crystal  space group  system  theory  remark  result  lab value
Pb4SnSe2Te3  C2/m, #12  arsenic substituting for tellurium (AsTe) (site 2 of 2), 1/9 substitution  hybrid DFT (HSE06)  doubtful: the cells may differ in a second way, such as a distortion that only some of them made, so their differences needn't come from the stated change  calculated largest eigenvalue gap in the neighborhood of the Fermi level 0.671 eV  -
ordered GaTe0.125Se0.375S0.5  Pm, #6  phosphorus substituting for sulfur (PS) (site 1 of 4), 1/8 substitution  HSE06+D3(BJ)  -  calculated largest eigenvalue gap in the neighborhood of the Fermi level 1.504 eV; calculated energy separation between the highest filled and lowest empty states 0.000 eV  -
CsInBr3  R-3  Ge substituting for In (site 1 of 2), 1 in 6  hybrid DFT (HSE06)  doubtful  calculated largest eigenvalue gap in the neighborhood of the Fermi level 0.653 eV; total spin magnetic moment of the cell 1 μB  -
zinc blende GaP  -  molybdenum substituting for gallium (MoGa), 1/16 substitution  hybrid DFT (HSE06)  -  calculated largest eigenvalue gap in the neighborhood of the Fermi level 0.827 eV; calculated energy separation between the highest filled and lowest empty states 0.000 eV; total spin magnetic moment of the cell 1 μB; highest spin magnetic moment among all atomic sites 0.857 μB  undoped GaP (zinc blende, F-43m): band gap 2.26 eV (indirect)
K3Au3As2  R-3m, #166  neutral potassium-on-gold antisite (KAu), cell size N_atoms = 32  hybrid DFT (HSE06)  -  calculated largest eigenvalue gap in the neighborhood of the Fermi level 0.699 eV; calculated energy separation between the highest filled and lowest empty states 0.699 eV  -
In6GaP4As3  P1, #1  -  hybrid DFT (HSE06)  -  calculated largest eigenvalue gap in the neighborhood of the Fermi level 0.965 eV; calculated energy separation between the highest filled and lowest empty states 0.965 eV  -
CaWO4  C2/c, #15  -  GW (G0W0 from r²SCAN)  -  calculated largest eigenvalue gap in the neighborhood of the Fermi level 6.337 eV; calculated energy separation between the highest filled and lowest empty states 6.337 eV  -
LaHBr2  P63/mmc, #194  neutral hydrogen vacancy (VH), cell size N_atoms = 32  HSE06+D3(BJ)  -  calculated largest eigenvalue gap in the neighborhood of the Fermi level 2.915 eV; calculated energy separation between the highest filled and lowest empty states 1.359 eV; total spin magnetic moment of the cell 1 μB; highest spin magnetic moment among all atomic sites 0.122 μB  -